Computed values

compound, symmetry, system, method, heat of formation [eV per atom]
Au8Sc7NbS16, "C2/m, no. 12", -, DFT (r2SCAN), -1.30
CoB, Pnma, -, r2SCAN+rVV10, -0.30
Sr3In2P4, "Pnnm, no. 58", -, hybrid DFT (HSE06), -0.94
PrZnAsO, P4/nmm, -, r2SCAN+rVV10, -2.02
Ti3InO, "Cmcm, no. 63", no spin, DFT (r2SCAN), -1.27
La3CuGeSe7, "P6_3, no. 173", -, hybrid DFT (HSE06), -1.62
CuMn6(P3O10)(P2O7)2, "P2_1/m, no. 11", -, r2SCANh, -2.33
α-Zr2N2S, -, -, DFT (r2SCAN), -1.98
ordered FeGa0.5Al0.5, "Pmmm, no. 47", -, DFT (r2SCAN), -0.13
CdZn2, "Fm-3m, no. 225", -, DFT (r2SCAN), 0.23
ordered Mg0.5Zn0.5S, "Pna2_1, no. 33", -, r2SCAN+rVV10, -1.30
Cu2InGaS4, "I-42m, no. 121", -, DFT (r2SCAN), -0.67